First-principles data

With r2SCAN+rVV10, we obtain for Cs₂TlIrI₆ (cesium thallium iridium iodide) in Fm3̄m an E(VB) − E(VB−1) of 0.00 eV.
Calculations on SrSnGe₂S₆ in C2/c with r2SCAN+rVV10 yield an E(VB) − E(VB−1) of 0.14 eV.
With r2SCAN, we obtain for Ca₂ZnSnO₅ (calcium zinc tin oxide) in Cmc2₁ an E(VB) − E(VB−1) of 0.00 eV.
Calculations on CaAg₂F₄ (calcium silver fluoride) in Cmmm with r2SCAN yield an E(VB) − E(VB−1) of 0.08 eV.
With r2SCAN, we obtain for BaSeF₆ in R3̄m an E(VB) − E(VB−1) of 1.99 eV.
With r2SCAN+rVV10, we obtain for LiTl₂SbS₄ in I4̄ an E(VB) − E(VB−1) of 0.43 eV.
With r2SCAN, we obtain for α-LiNH₂ in I4̄ an E(VB) − E(VB−1) of 0.07 eV.
Calculations on Ca₂AlTaO₆ (calcium aluminum tantalum oxide) in C2/m with r2SCAN yield an E(VB) − E(VB−1) of 0.21 eV.
Calculations on Sc(IO3)3 in R-3 with r2SCAN+rVV10 yield an E(VB) − E(VB−1) of 0.00 eV.
Calculations on CsCe₂AgS₅ (cesium cerium silver sulfide) in I4/mcm with r2SCAN+rVV10 yield an E(VB) − E(VB−1) of 0.00 eV.
Calculations on AgCo(SeO₃)₂ in Pna2₁ with r2SCAN+U yield an E(VB) − E(VB−1) of 0.00 eV.
Calculations on CeAcN₂I in P2₁/m with r2SCAN+rVV10 yield an E(VB) − E(VB−1) of 0.17 eV.
Calculations on KCaBiBr₆ (potassium calcium bismuth bromide) in P3̄1c with r2SCAN+rVV10 yield an E(VB) − E(VB−1) of 0.00 eV.
Calculations on C₄₈H₂₀Cl₄ in P1̄ with r2SCAN+rVV10 yield an E(VB) − E(VB−1) of 0.01 eV.
With r2SCAN+rVV10, we obtain for K₃SmTm₂S₆ (potassium samarium thulium sulfide) in C2/m an E(VB) − E(VB−1) of 0.00 eV.
Calculations on BaBi2SnS6 in R3 with r2SCAN+rVV10 yield an E(VB) − E(VB−1) of 0.72 eV.
Calculations on Cs3Cr2O8H in C2/c with r2SCAN yield an E(VB) − E(VB−1) of 0.00 eV.